{"compound": "a shorted capacitor of polar (Pca21) HfO2 (001) between Mo(110) electrodes", "system": "8 cation planes thick, bcc Mo strained to fit the film, abrupt single-domain model, polarization counted from cubic fluorite, with 1/2 O added for each outermost cation at its top interface, polarized away from the top interface, planes counted from the interface that the polarization points away from", "method": "r2SCAN+rVV10", "remark": "not checked against measurements", "DOS at the Fermi level in cation layer 7 [per eV per cation]": 0.0074, "DOS at the Fermi level in cation layer 8 [per eV per cation]": 0.18}
{"compound": "initially bare amorphous HfO2, then modified (added HBr: 10.0 per nm²)", "system": "recoil ejection of H3O from the surface, kick along the outward normal to the group H3O as a whole, which has no covalent bonds to the surface and whose O lies 1.36 Å below the highest atom, 1.19 nm² cell at 0 K, one trajectory after a recoil of 6.074 eV", "method": "r2SCAN molecular dynamics", "remark": "a learned potential made the glass", "Δz of H3O at 49.96 fs [Å]": 3.54, "Δz of H3O at 58.13 fs [Å]": 4.02, "Δz of H3O at 67.2 fs [Å]": 4.53, "Δz of H3O at 76.55 fs [Å]": 5.02}
{"compound": "the aqueous equilibrium [Hf(OH)6]²⁻ + C2H4O3 ⇌ [Hf(C2H2O3)(OH)4]²⁻ + 2 H2O", "system": "ligand, in any protonation state: glycolate", "method": "r2SCAN-D4/SMD//B3LYP-D4 with no outer waters", "remark": "not checked against measurements, and ωB97M-V/SMD's mean absolute error on binding constants is 9.3 log units", "log10(Keq) at T = 25 °C": 14.7}
{"compound": "AlCl3 on Al3Ta(110) with Al termination and an I precoverage of 5.7 per nm²", "system": "lateral cell area: 1.4 nm²", "method": "RPBE//rev-vdW-DF2", "remark": "the same calculation in rev-vdW-DF2 missed its lab check on clean surfaces; it binds differently on the clean surface", "coverage-induced change in adsorption energy from the clean surface (positive if weaker) [eV]": 1.30}
{"compound": "reaction TiCl4* → TiCl3* + Cl* on Al-terminated γ-TiAl(110) precovered with 19.0 Ti per nm²", "system": "lateral cell area: 1.37 nm²", "method": "rev-vdW-DF2", "remark": "the barrier may be too high, as the path starts above the reactants' lowest state; the surface itself rearranges; the layer rearranges into a lower form than its reference", "titanium-chlorine distance in the activated complex (bond being broken) [Å]": 3.20, "TS imaginary mode frequency with a frozen slab (absolute value) [cm-1]": 47, "change in forward activation energy on including zero-point energy [eV]": -0.01}
{"compound": "amorphous In-Ga-Zn oxide (In:Ga:Zn = 2:3:1)", "system": "O atom (neighbours Ga at 1.82 Å (which has 4 O), Ga at 1.93 Å (5 O), In at 2.19 Å (5 O), Zn at 2.31 Å (5 O); 2.58 Å from the defect) at an O vacancy (charge +2; the missing O was bonded to 2 In, 1 Ga and 1 Zn; nearest metals In at 2.3 Å, Zn at 2.3 Å, In at 2.9 Å, Ga at 2.9 Å and Ga at 3.4 Å), 1 eV broadening, energy scale calibrated to ZnO's measured peak", "method": "r2SCAN with half a core hole", "remark": "such values missed their lab check; a learned potential made the glass", "onset energy of the oxygen K-edge NEXAFS spectrum at the 0.25 Mb level [eV]": 532.27, "intensity-weighted mean energy of the O K-edge absorption (528–548 eV) [eV]": 539.40, "X-ray absorption peak energy Ep (O K edge, 1st of 2 peaks) [eV]": 535.0, "O K-edge absorption peak energy (2nd of 2 peaks) [eV]": 538.5}
{"compound": "SiH3(NiPr2)/monolayer WS2, freestanding", "system": "molecular adsorption, coverage 0.72 nm⁻²", "method": "rev-vdW-DF2//r2SCAN+rVV10", "remark": "not checked against measurements", "adsorption energy (negative if bound) [eV]": -0.51}
{"compound": "the reaction Ir(EtCp)(chd)* → Ir(cyclo[CH2CHCHCHCHCH])(EtCp)* + H* on Ir(100)", "system": "chd: 1,3-cyclohexadiene", "method": "harmonic transition-state theory on optB88-vdW//rev-vdW-DF2", "remark": "the same calculation in rev-vdW-DF2 missed its lab check on barriers", "log₁₀ of the surface reaction probability per collision from the gas phase at 300 °C": 0.0}
{"compound": "zincblende ZnS with 25% Mg cation substitution", "system": "zero pressure, one Zn36Mg12S48 SQS", "method": "r2SCAN+rVV10", "Zn effective coordination number": 4.0, "average bond length of Zn [Å]": 2.334, "Mg effective coordination number": 4.0, "average bond length of Mg [Å]": 2.421, "S effective coordination number": 4.0, "average bond length of S [Å]": 2.353}
{"compound": "TiN(111) with a full layer of NH in place of the next N layer", "system": "band of the N-H stretch of hydrogen-bonded NH bonded to three Ti (2 modes per cell) at the reacting site after the step N-H* + MoO2Cl2 → N-MoO2Cl* + HCl, A_cell = 0.9 nm²", "method": "r2SCAN+rVV10", "remark": "such values missed their lab check in r2SCAN+rVV10; an idealized termination; the product may have lower forms; rough for a hydrogen-bonded group", "ν_anh (Morse estimate) [cm-1]": 3279}
{"compound": "first-order saddle point along the gas-phase silylation pathway from IrCl(CO)3 + Si2Cl6 to Ir(SiCl3)(CO)3 + SiCl4", "system": "singlet pathway, elementary step 1 of 2", "method": "ωB97X-D3(BJ)", "imag. freq. (abs. value) [cm-1]": 86, "q_Hirshfeld (first reactant fragment) [e]": 0.26}
{"compound": "a-InGaZnO4 functionalized with OH at 6.9 groups/nm²", "system": "surface O atom (bonded to H and Ga, and to In of the adsorbate; donating an H bond to O; 1.5 Å below the adsorbate-free surface's top heavy atom) beside intact adsorbed In(NMe2)3, adsorbed at an areal density of 0.86/nm²", "method": "HSE06 ΔSCF on r2SCAN+rVV10 geometries", "remark": "its lab check passed, but had no case like this; one small patch, and a learned potential made the glass; the surface is metastable, as it has a lower form", "O 1s binding energy (referenced to the vacuum level of the adsorbate-free surface, calibrated to one measured line) [eV]": 536.15, "EB(O 1s) − EB(substrate O 1s) [eV]": 1.61}